* Nb-site Mo at the (112̄0) 180° domain boundary in R3c LiNbO₃, Y wall, defect charge +1 e, site (0, 0, 0) of the paraelectric rhombohedral parent cell, A_wall = 82 Å² per defect: HSE06 on r²SCAN+rVV10 geometries (remark: not checked against measurements; uncorrected for its images' field, which can attract the wall) domain-wall step barrier through the defect, easier direction 0.243 eV, energy barrier for the domain wall to step through the defect in the harder direction 0.246 eV, overall migration barrier of the domain wall past the defect in the easier direction 0.263 eV, overall migration barrier of the domain wall past the defect in the harder direction 0.265 eV
* vacant O site at the 180° domain wall lying in the (010) plane of the polar o-phase (Pca2₁) of ZrO₂, opposite tetragonal-mode signs in the two domains, no polar-layer offset (locally Pbca), q = +2, defect at nonpolar parent coordinates (0.25, 0.75, 0.25), 3-coordinate O site, 54 Å² of DW per defect, DW motion with O crossing the cation plane: r²SCAN on r²SCAN+rVV10 geometries (remark: not checked against measurements; uncorrected for its images' field, which can attract the wall) domain-wall step barrier through the defect, easier direction 0.918 eV, energy barrier for the domain wall to step through the defect in the harder direction 1.018 eV, overall migration barrier of the domain wall past the defect in the easier direction 1.081 eV, overall migration barrier of the domain wall past the defect in the harder direction 1.082 eV